DFT results

## one Ca atom on free-standing monolayer 1H-MoSe2 with one Mo vacancy
HSE06+rVV10 on r2SCAN+rVV10 geometries results
remark: not checked against measurements; leaving the opening costs more
activation energy for penetration of the sheet from its lowest-energy site: 2.22 eV